First-principles data

* GeBiSb3Se7 (P3m1), Sn dopant on a Sb site (Sn_Sb) (site 2 of 3), 1 of 12 replaced: DFT-LDA (remark: doubtful: it includes the strain energy of another functional's geometry) substitution energy -0.11 eV